Compound & Symmetry & Case & Method & Remark & Result \\
\hline
hexagonal YWB$_{4}$ & P6/mmm, #191 & - & r²SCAN & - & D$_{calc}$ 8.715 g/cm³; average nearest-neighbor distance ⟨d$_{NN}$⟩ 2.047 Å; cell parameter a 3.120 Å; lattice parameter c 7.143 Å; average distance from the W site to its 12 nearest neighbors 2.413 Å \\
orthorhombic Ca$_{4}$TeSeF$_{4}$ & Cmmm, #65 & - & r²SCAN & - & D$_{calc}$ 3.966 g/cm³; average nearest-neighbor distance ⟨d$_{NN}$⟩ 2.517 Å; cell parameter a 5.482 Å; b 12.34 Å; lattice parameter c 5.480 Å; average distance from Te to its 20 nearest neighbors 3.544 Å \\
monoclinic HfTa$_{2}$VC$_{2}$ & Pm, #6 & - & r²SCAN & - & D$_{calc}$ 12.47 g/cm³; average nearest-neighbor distance ⟨d$_{NN}$⟩ 2.144 Å; cell parameter a 4.935 Å; b 3.089 Å; lattice parameter c 5.378 Å; conventional unit-cell parameter β 91.07 deg \\
orthorhombic LiCd$_{2}$InSe$_{2}$S$_{2}$ & Fmm2, #42 & - & r²SCAN & - & D$_{calc}$ 4.579 g/cm³; average nearest-neighbor distance ⟨d$_{NN}$⟩ 2.511 Å; cell parameter a 8.379 Å; b 8.402 Å; lattice parameter c 11.72 Å; average distance from the Li site to its 4 nearest neighbors 2.507 Å \\
cubic BaCd$_{4}$La & F$\bar{4}$3m, #216 & - & r²SCAN & - & D$_{calc}$ 7.192 g/cm³; average nearest-neighbor distance ⟨d$_{NN}$⟩ 3.256 Å; cell parameter a 8.752 Å; average distance from the Cd site to its 6 nearest neighbors 3.094 Å \\
hexagonal Co$_{2}$Ir & P$\bar{6}$m2, #187 & - & PBEsol & not the ground state & D$_{calc}$ 14.44 g/cm³; average nearest-neighbor distance ⟨d$_{NN}$⟩ 2.493 Å; cell parameter a 2.607 Å; lattice parameter c 12.12 Å; average distance from the Co site to its 12 nearest neighbors 2.552 Å \\
MgSnS3 & Pnma & - & r²SCAN & - & D$_{calc}$ 3.864 g/cm³; average nearest-neighbor distance ⟨d$_{NN}$⟩ 2.528 Å; cell parameter a 6.660 Å; b 9.674 Å; lattice parameter c 6.382 Å; average distance from the Mg site to its 6 nearest neighbors 2.708 Å \\
monoclinic YLu$_{3}$C$_{2}$F$_{4}$ & Cm, #8 & - & r²SCAN & - & D$_{calc}$ 7.637 g/cm³; average nearest-neighbor distance ⟨d$_{NN}$⟩ 2.332 Å; b 3.485 Å; lattice parameter c 6.034 Å; average distance from the Y site to its 6 nearest neighbors 2.400 Å \\
half-Heusler TiPdGe & - & -0.75% biaxial strain in the (110) plane & r²SCAN & - & D$_{calc}$ 7.322 g/cm³; average nearest-neighbor distance ⟨d$_{NN}$⟩ 2.550 Å; minimum first-shell distance around Pd 2.550 Å; longest Pd–X distance (X = first-shell neighbor) 2.564 Å; (110) out-of-plane strain 0.649 % \\
ZnRh2NiC & P4/mmm & - & r²SCAN & - & D$_{calc}$ 9.480 g/cm³; average nearest-neighbor distance ⟨d$_{NN}$⟩ 2.093 Å; cell parameter a 4.015 Å; lattice parameter c 3.715 Å; average distance from the Zn site to its 12 nearest neighbors 2.770 Å \\
tetragonal Y$_{2}$NbVO$_{8}$ & I$\bar{4}$m2, #119 & - & r²SCAN & - & D$_{calc}$ 4.458 g/cm³; average nearest-neighbor distance ⟨d$_{NN}$⟩ 1.863 Å; cell parameter a 7.188 Å; lattice parameter c 6.483 Å; average distance from V to its 4 nearest neighbors 1.715 Å; average distance from Nb to its 4 nearest neighbors 1.840 Å \\
orthorhombic TiSnO$_{4}$ & Pmma, #51 & 2 + 2 superlattice & r²SCAN & - & D$_{calc}$ 5.058 g/cm³; average nearest-neighbor distance ⟨d$_{NN}$⟩ 1.978 Å; cell parameter a 3.912 Å; b 3.849 Å; lattice parameter c 10.05 Å; average distance from Ti to its 6 nearest neighbors 1.977 Å \\